First-principles data

* AlGa2InSb2As2 (Cm, No. 8): PET-OMAD-S (machine-learned potential) polycrystalline longitudinal elastic wave velocity vl 4.174 km/s, S-wave velocity of the polycrystalline material 2.329 km/s, Debye characteristic temperature from elastic data 257.2 K
* HgMnRb2F6 (Fm-3m, No. 225): PET-OMat-S (machine-learned potential) polycrystalline longitudinal elastic wave velocity vl 3.894 km/s, S-wave velocity of the polycrystalline material 1.913 km/s, Debye characteristic temperature from elastic data 245.1 K